DFT results

formula & case & method & remark & result \\
\hline
γ-InSe:N (R3m) with 2% of Se replaced by N (3.4 × 10^20 cm^-3) & bulk layered crystal, periodic array of neutral dopants, site beside 3 In (in its layer's lower half, along z), at the undoped r2SCAN+rVV10 lattice, site symmetry 3m, no spin-orbit coupling & LAK on r2SCAN+rVV10 geometries & not checked against measurements; another form is close in energy, and other methods may prefer it; its carriers are neither clearly free nor bound; the valence band edge is ill-defined & calculated average energy above E_v of the dopant-induced gap band in the minority-spin channel 0.17 eV; calculated onset of the impurity band in the gap (minority spin, VBM set to zero) 0.11 eV; calculated in-gap IB maximum, E_max − E_v (minority spin) 0.24 eV; degree of filling of the minority-spin dopant band in the forbidden gap 1 %; weight of the minority-spin in-gap impurity states on the N site 37 %; degree of localisation of the minority-spin in-gap impurity band on the atoms neighbouring N 9 % \\
Nb_Hf-doped HfS2 (P-3m1) at 11.1% site fraction, 1.7×10²¹ Nb/cm³ & bulk layered crystal, periodic array of neutral dopants, at the undoped r2SCAN+rVV10 lattice, no spin-orbit coupling & HSE06 on r2SCAN+rVV10 geometries & not checked against measurements; its carriers are neither clearly free nor bound & calculated average energy above E_v of the dopant-induced gap band in the minority-spin channel 1.82 eV; calculated onset of the impurity band in the gap (minority spin, VBM set to zero) 1.72 eV; calculated in-gap IB maximum, E_max − E_v (minority spin) 1.93 eV; degree of filling of the minority-spin dopant band in the forbidden gap 0.0 %; weight of the minority-spin in-gap impurity states on the Nb site 33 %; degree of localisation of the minority-spin in-gap impurity band on the atoms neighbouring Nb 11 % \\
InGaZnO4 in the R3m structure with 11.1% Te occupancy of the Ga positions (dopant density 1.4×10²¹ cm⁻³) & crystal with Ga and Zn in separate layers, periodic array of neutral dopants, at the undoped r2SCAN lattice, site symmetry m, no spin-orbit coupling & HSE06 on r2SCAN geometries & not checked against measurements; another form is close in energy, and other methods may prefer it & calculated average energy above E_v of the dopant-induced gap band in the minority-spin channel 0.97 eV; calculated onset of the impurity band in the gap (minority spin, VBM set to zero) 0.70 eV; calculated in-gap IB maximum, E_max − E_v (minority spin) 1.04 eV; degree of filling of the minority-spin dopant band in the forbidden gap 100 %; weight of the minority-spin in-gap impurity states on the Te site 25 %; degree of localisation of the minority-spin in-gap impurity band on the atoms neighbouring Te 55 % \\
AlSb (space group F-43m) doped with O to 1.1×10²¹ cm⁻³ (6.25% substitution of Sb) & periodic array of neutral dopants, at the undoped r2SCAN+rVV10 lattice, site symmetry 3m, no spin-orbit coupling & TASK on r2SCAN geometries & not checked against measurements & calculated average energy above E_v of the dopant-induced gap band in the minority-spin channel 1.66 eV; calculated onset of the impurity band in the gap (minority spin, VBM set to zero) 1.15 eV; calculated in-gap IB maximum, E_max − E_v (minority spin) 1.84 eV; degree of filling of the minority-spin dopant band in the forbidden gap 0.0 %; weight of the minority-spin in-gap impurity states on the O site 8 %; degree of localisation of the minority-spin in-gap impurity band on the atoms neighbouring O 26 % \\
HfS2 (P-3m1) with P on 2.08% of the S sites (6.2×10²⁰ cm⁻³) & bulk layered crystal, periodic array of neutral dopants, at the undoped r2SCAN+rVV10 lattice, no spin-orbit coupling & TASK on r2SCAN+rVV10 geometries & not checked against measurements; the valence band edge is ill-defined & calculated average energy above E_v of the dopant-induced gap band in the minority-spin channel 0.62 eV; calculated onset of the impurity band in the gap (minority spin, VBM set to zero) 0.57 eV; calculated in-gap IB maximum, E_max − E_v (minority spin) 0.67 eV; degree of filling of the minority-spin dopant band in the forbidden gap 0.0 %; weight of the minority-spin in-gap impurity states on the P site 37 %; degree of localisation of the minority-spin in-gap impurity band on the atoms neighbouring P 20 % \\
Ge-substituted InAlP2 (P-4m2, 6.25% of In atoms replaced, dopant density 6.8×10²⁰ cm⁻³) & ordered alloy, periodic array of neutral dopants, at the undoped r2SCAN lattice, no spin-orbit coupling & LAK on r2SCAN geometries & not checked against measurements & calculated average energy above E_v of the dopant-induced gap band in the minority-spin channel 2.26 eV; calculated onset of the impurity band in the gap (minority spin, VBM set to zero) 2.08 eV; calculated in-gap IB maximum, E_max − E_v (minority spin) 2.35 eV; degree of filling of the minority-spin dopant band in the forbidden gap 0.0 %; weight of the minority-spin in-gap impurity states on the Ge site 26 %; degree of localisation of the minority-spin in-gap impurity band on the atoms neighbouring Ge 37 % \\